Computed values

C15 CaPt$_2$ by RPBE (remark: −1.32 eV on another face) => adsorption energy of H less that of CH3 by RPBE -0.82 eV